DFT results

crystal, space group, theory, ΔH_mix relative to Ba2SrIn2As4 (C2/m) and Ba2SrIn2P4 (C2/m) [meV atom⁻¹]
Ba2SrIn2As3P, Cm, SOGGA, 4.038